At the r2SCAN+U level, MnPb5Sb2O11 [No. 63] shows a magnetization M of 0.00 μ_B/atom.
According to r2SCAN, MnAu5Zn6 [Immm] has a magnetization M of 0.35 μ_B/atom.
At the r2SCAN level, Ir3Ni5 [No. 65] shows a magnetization M of 0.34 μ_B/atom.
According to r2SCAN, Al6Am4O12Te [I-43m] has a magnetization M of 1.22 μ_B/atom.
According to r2SCAN+U+rVV10, VCs6Cl8 [No. 225] has a magnetization M of 0.20 μ_B/atom.
According to r2SCAN+rVV10, EuNaFr2I6 [No. 225] has a magnetization M of 0.60 μ_B/atom.
According to r2SCAN, Ga2Pt5Ni [No. 55] has a magnetization M of 0.17 μ_B/atom.
According to r2SCAN, Cu2BaCs2F7 [No. 139] has a magnetization M of 0.00 μ_B/atom.
According to r2SCAN, CoYCa [No. 63] has a magnetization M of 0.00 μ_B/atom.
According to r2SCAN+U, V2UO6 [No. 162] has a magnetization M of 0.44 μ_B/atom.
At the r2SCAN level, La3MgIn2 [P4/mmm] shows a magnetization M of 0.06 μ_B/atom.
According to r2SCAN, NiCu2GeSe4 [No. 5] has a magnetization M of 0.00 μ_B/atom.
According to r2SCAN+rVV10, ZnGdRbSe3 [No. 63] has a magnetization M of 0.00 μ_B/atom.
At the r2SCAN+rVV10 level, C18H38Cl4CrO4Zn2 [P-1] shows a magnetization M of 0.06 μ_B/atom.
According to r2SCAN, NH4MnAs3S6 [No. 146] has a magnetization M of 0.00 μ_B/atom.
At the r2SCAN level, OsBa3N3 [No. 176] shows a magnetization M of 0.00 μ_B/atom.
According to r2SCAN, IrRhCo [No. 156] has a magnetization M of 0.00 μ_B/atom.
According to r2SCAN, MnPd3As2 [P-1] has a magnetization M of 0.00 μ_B/atom.
At the r2SCAN+rVV10 level, EuCaPBr [No. 160] shows a magnetization M of 1.75 μ_B/atom.
According to r2SCAN+U, VLiSi2O6 pyroxene has a magnetization M of 0.00 μ_B/atom.
According to r2SCAN, Co2Y5B6 [No. 166] has a magnetization M of 0.00 μ_B/atom.
According to r2SCAN, NiPt6Al2 [Fmmm] has a magnetization M of 0.00 μ_B/atom.
According to r2SCAN+U, NiHgMgF6 [No. 163] has a magnetization M of 0.00 μ_B/atom.
According to r2SCAN+rVV10, C5H9EuN2O8 [No. 20] has a magnetization M of 0.24 μ_B/atom.
At the r2SCAN+rVV10 level, Fr3Rb2O8 [No. 12] shows a magnetization M of 0.23 μ_B/atom.
At the r2SCAN level, Y8In2Ga [C2/m] shows a magnetization M of 0.13 μ_B/atom.
According to r2SCAN, TiTa3Se6 [P6322] has a magnetization M of 0.10 μ_B/atom.
According to r2SCAN, MnY3Na3S8 [No. 166] has a magnetization M of 0.00 μ_B/atom.
According to r2SCAN, ZrCe2Li3Se6 [No. 12] has a magnetization M of 0.00 μ_B/atom.
According to r2SCAN+U, Mn3Fe2VP6O24 [No. 1] has a magnetization M of 0.56 μ_B/atom.
At the r2SCAN level, Np2HgRb3O9 [No. 164] shows a magnetization M of 0.07 μ_B/atom.
At the r2SCAN level, Pd6Mn3Mg [No. 2] shows a magnetization M of 0.00 μ_B/atom.